Simulation summary

SG4 predicts that the GaAu (110) surface (Pnma) (6.2 Å slab) has a work function of 4.30 eV.

r2SCAN+rVV10 gives the point defect Fe_{Si} in 3C-silicon carbide (F-43m) (on 1 of 27 sublattice sites) a substitution energy of 3.79 eV.

v2-sregTM gives VSn2TaTe5Se3 (Pm) a calculated band gap of 0.00 eV.

PET-OMat-S (machine-learned potential) gives the point defect V_{Au}^0 (site 1 of 5) in Au15Pt (P-6m2) (Pt-rich limit, 32-atom supercell) a defect formation energy of 0.27 eV.